Simulation summary

Al6AsP2Sb3 [P31m] by PBE -> G_H 33.94 GPa, VRH-averaged elastic modulus E 85.54 GPa, ω_max(Γ) of the simulation cell 395.6 cm^-1, E_mix (ref. Al2AsSb and Al2PSb, both P3m1) -1.081 meV per atom
N2NbTi [P-6m2] by MACE-MPA-0 (machine-learned potential) -> V/N 10.2 Å3/atom
CSi2 [C2/m], arsenic substituting for silicon (next to 1 C), As doping level: 6.25% by PBE -> electronic density of states near the Fermi level (within about 0.4 eV) 0.194 states/eV per atom
HfN2Zr [I41/amd], (0 0 1) slab, slab thickness = 6.8 Å by r2SCAN -> electronic density of states near the Fermi level (within about 0.2 eV) 0.349 states/eV per atom
Al2C3Zr5 [R-3m], nitrogen substituting for carbon (site 1 of 2), 1-in-9 replacement by LDA (remark: doubtful: it includes the strain energy of another functional's geometry) -> energy of substitution -2.90 eV
O6Sr2TiZr [I4/m], (1 0 0) slab, slab thickness = 11.2 Å by PBEsol -> mean NN distance 2.045 angstrom, z_max − z_min of the slab's atomic positions 10.42 angstrom, minimum distance between any two atoms 1.765 angstrom
MoTe4W [P-6m2], neutral molybdenum antisite on the tungsten site, -1.5% biaxial (0001) strain, 24-atom supercell, elemental reference states by PET-OMAD-S (machine-learned potential) (remark: doubtful: it includes the strain energy of another functional's geometry) -> formation energy -0.60 eV
O5Ta2 [Pbam], zirconium substituting for tantalum, 1-in-8 replacement by PBEsol -> a-axis lattice constant 5.884 angstrom, b-axis lattice constant 11.97 angstrom, lattice parameter c 3.648 angstrom, mean dopant–neighbour distance over the 5 closest atoms 2.020 angstrom, relative variation of the volume per atom 5.600 %